First-principles data

Compound	Space group	Case	Method	Remark	Ballistic conductance normalised to width [G₀/nm]	Ballistic conductance per unit cross-sectional area [×10¹⁵ S/m²]	Ballistic conductance per area normalized to the bulk value	(σ/τ)/(σ/τ)_bulk at equal constant τ
moly disilicide (MoSi₂)	I4/mmm	freestanding (001) thin film (t = 1.17 nm), 9-atomic-layer slab, both surfaces Si-terminated, unrelaxed spacing of 1.29 Å to the subsurface Mo layer, T = 300 K, transport along [110]	PBEsol on rescaled r²SCAN geometries	not checked against measurements	3.92	0.260	2.14	1.87